Task: estimate the r2SCAN+rVV10 result for the CoCuAl (100) surface in P2₁/m, no. 11 (7.7 Å thick layer).
Answer: density of states N(E) averaged over approximately E_F ± 0.2 eV 0.483 states/eV per atom, spin polarization near the Fermi level -26.87 % and maximum atom-resolved spin moment 1.805 μ_B